First-principles data

| crystal | system | method | remark | result |
|---|---|---|---|---|
| baddeleyite (ZrO2) | osmium substituting for zirconium (Os_Zr), net spin 3 μB at charge +1 and 2 μB at charge 0 | DD-r2SCAN + one-dimensional multiphonon theory with HSE06 coupling | from an extrapolated curve; other routes probably dominate; such values missed their lab check badly, and real capture can be far faster | direct multiphonon electron capture cross-section at 300 K, charge state +1 8.6e-24 cm² |
| sinoite (Si2ON2) | antimony substituting for silicon (Sb_Si) | r2SCAN | - | number of unpaired electrons (q = +1) 0.0; number of unpaired electrons (q = 0) 1; number of unpaired electrons (q = -1) 0.0; number of unpaired electrons (q = -3) 0.0; number of unpaired electrons (q = -4) 1; Sb local moment for q = -4 (PAW sphere) 0.32 Bohr magnetons |
| gaseous ZrCpBr2⁺ | singlet, cation of: dibromo(cyclopentadienyl)zirconium | ωB97X-D3(BJ) | - | shortest distance from the central zirconium atom to a ligand carbon atom 2.421 angstrom; max. central atom-ligand distance d(Zr-C) 2.452 angstrom; distance from central Zr to ligand Br 2.435 angstrom; angle between two Zr–Br bonds 116 deg; Br–Zr–Cp(centroid) angle 119 deg |
| amorphous SiO2 with 4.1 OH per nm² | F atom (in a molecule with no bond to the surface; bonded to C; F-C 1.31 Å; one of 4 alike) of intact adsorbed hexafluorobutadiene, coverage 0.69 per nm² | r2SCAN+rVV10 | one small patch, and a learned potential made the glass; the surface is metastable, as it has a lower form | z − z(top heavy atom of the adsorbate-free surface) -2.1 angstrom |